We ran r2SCAN on Ta₆W (C2/m) and found that its minimum Ta–W interatomic distance is 2.78 angstrom and its nearest-neighbour Ta–Ta distance is 2.82 angstrom.